Calculated properties

[r2SCAN+U] Am₂CrO₄ (I4/mmm): intraband plasma frequency = 0.29 eV, root-mean-square Fermi velocity = 0.74 ×10⁵ m/s, figure of merit ρ0λ = 451 ×10⁻¹⁶ Ω m², ωp,min = 0.27 eV, largest principal value of ωp = 0.31 eV, figure of merit ρλ along the optimal transport axis = 406 ×10⁻¹⁶ Ω m²
[r²SCAN] TiNiSn (Pnma): intraband plasma frequency = 2.08 eV, root-mean-square Fermi velocity = 2.04 ×10⁵ m/s, figure of merit ρ0λ = 24.4 ×10⁻¹⁶ Ω m², ωp,min = 1.92 eV, largest principal value of ωp = 2.26 eV, figure of merit ρλ along the optimal transport axis = 20.6 ×10⁻¹⁶ Ω m²
[r²SCAN] Y3RuRh (P21/c): intraband plasma frequency = 2.10 eV, root-mean-square Fermi velocity = 2.54 ×10⁵ m/s, figure of merit ρ0λ = 30.6 ×10⁻¹⁶ Ω m², ωp,min = 1.65 eV, largest principal value of ωp = 2.56 eV, figure of merit ρλ along the optimal transport axis = 21.8 ×10⁻¹⁶ Ω m²
[r²SCAN] Co₂MoSi (P4/mmm): intraband plasma frequency = 5.58 eV, root-mean-square Fermi velocity = 5.07 ×10⁵ m/s, figure of merit ρ0λ = 8.81 ×10⁻¹⁶ Ω m², ωp,min = 4.27 eV, largest principal value of ωp = 6.14 eV, figure of merit ρλ along the optimal transport axis = 7.09 ×10⁻¹⁶ Ω m²
[r²SCAN] Fe2RhPd2Pt (Pmc21): intraband plasma frequency = 4.15 eV, root-mean-square Fermi velocity = 4.44 ×10⁵ m/s, figure of merit ρ0λ = 17.7 ×10⁻¹⁶ Ω m², ωp,min = 3.88 eV, largest principal value of ωp = 4.32 eV, figure of merit ρλ along the optimal transport axis = 16.2 ×10⁻¹⁶ Ω m²
[r2SCAN+rVV10] CaTe₂Y (R3̄m): intraband plasma frequency = 3.94 eV, root-mean-square Fermi velocity = 6.50 ×10⁵ m/s, figure of merit ρ0λ = 21.5 ×10⁻¹⁶ Ω m², ωp,min = 3.32 eV, largest principal value of ωp = 4.21 eV, figure of merit ρλ along the optimal transport axis = 19.0 ×10⁻¹⁶ Ω m²
[r²SCAN] InPt₅ (Cmmm): intraband plasma frequency = 4.53 eV, root-mean-square Fermi velocity = 3.51 ×10⁵ m/s, figure of merit ρ0λ = 10.2 ×10⁻¹⁶ Ω m², ωp,min = 4.02 eV, largest principal value of ωp = 5.00 eV, figure of merit ρλ along the optimal transport axis = 8.44 ×10⁻¹⁶ Ω m²
[r²SCAN] La₄NiZn (P2₁/m): intraband plasma frequency = 2.57 eV, root-mean-square Fermi velocity = 2.78 ×10⁵ m/s, figure of merit ρ0λ = 22.2 ×10⁻¹⁶ Ω m², ωp,min = 2.46 eV, largest principal value of ωp = 2.74 eV, figure of merit ρλ along the optimal transport axis = 20.0 ×10⁻¹⁶ Ω m²